Calculated properties

Calculations on the reaction Al(CH3CH(CH2)CH3)Cl2* → Al(CH3CH(CH2)CH3)Cl* + Cl* on Al/Sc-terminated Al3Sc(111) with harmonic transition-state theory on rev-vdW-DF2 (remark: this method missed its lab check on barriers) yield a log10(k1/s⁻¹), forward step, T = 200 °C of 11.9, a log10(k1/s⁻¹), forward step, T = 300 °C of 12.0, a log10(k1/s⁻¹), forward step, T = 400 °C of 12.1, a log10 kb (s⁻¹ per site, unit coverages) at 300 °C of 10.1 and a log10 of the reaction probability per incident gas molecule at 300 °C of 0.0.

With harmonic transition-state theory on rev-vdW-DF2, we obtain for the dissociation of adsorbed CH3CH2CH2CH into adsorbed CH3CH2CH2C and H on Ru(0001) (remark: this method missed its lab check on barriers) a log10(k1/s⁻¹), forward step, T = 200 °C of 13.0, a log10(k1/s⁻¹), forward step, T = 300 °C of 13.1, a log10(k1/s⁻¹), forward step, T = 400 °C of 13.1 and a log10 kb (s⁻¹ per site, unit coverages) at 300 °C of 6.0.

With harmonic transition-state theory on rev-vdW-DF2, we obtain for the dissociation of adsorbed AlH2 into adsorbed AlH and H on Mo(110) (remark: this method missed its lab check on barriers; no saddle, as the path falls straight to the products) a log10(k1/s⁻¹), forward step, T = 200 °C of 13.0, a log10(k1/s⁻¹), forward step, T = 300 °C of 13.1, a log10(k1/s⁻¹), forward step, T = 400 °C of 13.1 and a log10 kb (s⁻¹ per site, unit coverages) at 300 °C of 11.3.

With harmonic transition-state theory on rev-vdW-DF2, we obtain for the reaction Mo(N(CH3)2)2(NH2)* → Mo(N(CH3)2)(NH2)* + N(CH3)2* on Mo/N-terminated β-Mo2N(001) (remark: this method missed its lab check on barriers) a log10(k1/s⁻¹), forward step, T = 200 °C of 6.0, a log10(k1/s⁻¹), forward step, T = 300 °C of 6.9, a log10(k1/s⁻¹), forward step, T = 400 °C of 7.5 and a log10 kb (s⁻¹ per site, unit coverages) at 300 °C of 6.8.

With harmonic transition-state theory on rev-vdW-DF2, we obtain for the reaction SiN* → N* + Si* on Al-terminated Al3Ta(110) (remark: this method missed its lab check on barriers) a log10(k1/s⁻¹), forward step, T = 200 °C of 3.7, a log10(k1/s⁻¹), forward step, T = 300 °C of 5.3 and a log10(k1/s⁻¹), forward step, T = 400 °C of 6.4.

Calculations on the reaction CH2C(C)OH* → CHC(C)OH* + H* on Ir(211) with harmonic transition-state theory on RPBE//rev-vdW-DF2 yield a log10(k1/s⁻¹), forward step, T = 200 °C of 13.0, a log10(k1/s⁻¹), forward step, T = 300 °C of 13.1, a log10(k1/s⁻¹), forward step, T = 400 °C of 13.1 and a log10 kb (s⁻¹ per site, unit coverages) at 300 °C of 4.7.

With harmonic transition-state theory on optB88-vdW//rev-vdW-DF2, we obtain for the reaction CO2* → CO* + O* on Si-terminated CoSi2(111) precovered with 3.6 CO per nm² (1.12 nm² cell) (remark: the same calculation in rev-vdW-DF2 missed its lab check on clean surfaces' barriers) a log10(k1/s⁻¹), forward step, T = 200 °C of 6.8, a log10(k1/s⁻¹), forward step, T = 300 °C of 8.1, a log10(k1/s⁻¹), forward step, T = 400 °C of 9.0 and a log10 kb (s⁻¹ per site, unit coverages) at 300 °C of 10.9.

With harmonic transition-state theory on optB88-vdW//rev-vdW-DF2, we obtain for oxygen loss from adsorbed MoOI4 (MoOI4* → MoI4* + O*) on the Mo/Si-terminated (110) slab of tetragonal MoSi2 (remark: the same calculation in rev-vdW-DF2 missed its lab check on barriers) a log10(k1/s⁻¹), forward step, T = 200 °C of 4.3, a log10(k1/s⁻¹), forward step, T = 300 °C of 5.8, a log10(k1/s⁻¹), forward step, T = 400 °C of 6.8, a log10 kb (s⁻¹ per site, unit coverages) at 300 °C of 0.7 and a log10 of the reaction probability per incident gas molecule at 300 °C of 0.0.